We ran r²SCAN+rVV10//rev-vdW-DF2 on the reaction Al(Me-amd)(CH3)2* → Al(Me-amd)(CH3)* + CH3* on Al-terminated Ni2Al3(10-11) (Me-amd: N,N'-dimethylacetamidinate) (remark: this method puts whole depositions too far uphill) and found that its ΔE_rxn (species adsorbed separately) is -0.71 eV.
We ran r²SCAN+rVV10//rev-vdW-DF2 on the reaction Ru(acac)2(CO)2* → Ru(acac)(CO)2* + acac* on Al-terminated RuAl(100) (acac: acetylacetonate) (remark: this method puts whole depositions too far uphill) and found that its ΔE_rxn (species adsorbed separately) is -1.42 eV.
We ran r²SCAN+rVV10//rev-vdW-DF2 on H2O* + O* → 2 OH* on the Al-terminated NiAl(100) surface (remark: not checked against measurements) and found that its ΔE_rxn (species adsorbed separately) is -1.22 eV.
We ran rev-vdW-DF2 on CCHCHC_ad → 2 CHC_ad on Ir(100) (remark: not checked against measurements) and found that its ΔE_rxn (species adsorbed separately) is -0.29 eV.
We ran optB88-vdW//rev-vdW-DF2 on the reaction SiI2CH3* → SiICH3* + I* on Mo/Si-terminated tetragonal MoSi2(110) (remark: not checked against measurements) and found that its ΔE_rxn (species adsorbed separately) is 0.16 eV.
We ran RPBE//rev-vdW-DF2 on the elementary step Si2H6* → SiH3SiH2* + H* on Cl-covered Mo(321) with 7.2 preadsorbed Cl atoms per nm² (1.11 nm² of surface per periodic cell) (remark: not checked against measurements; the layer rearranges into a higher form than its reference, and a lower one may exist; an adsorbed state may be short-lived; it may split as it lands; an adsorbate has partly split) and found that its ΔE_rxn (species adsorbed separately) is -1.27 eV.
We ran r²SCAN+rVV10 on the etch step Br2(g) → 2 Br (near the surface, with no covalent bond to it), with none of the surface's bonds parted (the first reaction of Br2 near the Si-Si back bond of (*Si)3SiCl) on Si(111), with one Cl on each top Si atom (1.15 nm² cell) (remark: not checked against measurements; the path was followed in a higher electronic state) and found that its energy of reaction, separated reactants to product is 1.91 eV.
We ran RPBE//rev-vdW-DF2 on the reaction Co(iPr-dad)2* → Co(iPr-dad)* + iPr-dad* on Co/Si-terminated CoSi(100) precovered with 15.4 Si per nm² (1.56 nm² cell, iPr-dad: 1,4-diisopropyl-1,4-diazabutadiene) (remark: this method puts whole depositions too far uphill; the surface itself rearranges; an adsorbed state may be short-lived; the layer rearranges into a higher form than its reference, and a lower one may exist; the layer is metastable) and found that its ΔE_rxn (species adsorbed separately) is -2.60 eV.
We ran rev-vdW-DF2 on Cl loss from WOCl4* to form WOCl3* and Cl* on the Si-terminated (112) facet of tetragonal-phase WSi2 already carrying 14.5 Si adatoms per nm² (1.24 nm² of surface per periodic cell) (remark: this method puts whole depositions too far uphill; the surface itself rearranges; the layer rearranges into a lower form than its reference; the search may have missed a lower arrangement of the layer) and found that its ΔE_rxn (species adsorbed separately) is -1.16 eV.
When AlH(CH3)2(ad) → Al(CH3)2(ad) + H(ad) on Al/Sc-terminated Al3Sc(111) precovered with 8.6 × 10¹⁴ Br atoms/cm² (1.16 nm² of surface per periodic cell) is calculated with rev-vdW-DF2 (remark: this method puts whole depositions too far uphill; the layer rearranges into a higher form than its reference, and a lower one may exist; an adsorbed state may be short-lived), the ΔE_rxn (species adsorbed separately) is -0.61 eV.
We ran rev-vdW-DF2//r²SCAN+rVV10 on the reaction Mg-O-H* + Zr(NMe2)4 → Mg-O-Zr(NMe2)3* + HNMe2 (next cycle's ligand exchange; following O-H* + MgCp2 → O-Mg(C5H5)* + CpH and then O-Mg(C5H5)* + H2O → O-Mg(OH)* + CpH; the grafted Mg is bonded to two O and one OH of the surface) on α-cristobalite SiO2(101) surface with 4.9 single silanol groups/nm² (calculated in a cell of 1.63 square nanometers) (remark: not checked against measurements; the starting surface has a lower form) and found that its E_rxn (non-interacting reactants to non-interacting products) is -1.41 eV, its net energy change for adsorption plus surface reaction, starting from separated reactants and excluding product desorption is -2.59 eV and its gaseous product desorption energy is 1.18 eV.
We ran RPBE//rev-vdW-DF2 on the reaction Ta((CH3)3CN)(N(CH3)2)(NH3)* → Ta((CH3)3CN)(N(CH3)2)(NH2)* + H* on N-terminated ε-TaN(10-11) (remark: this method puts whole depositions too far uphill) and found that its ΔE_rxn (species adsorbed separately) is -1.46 eV.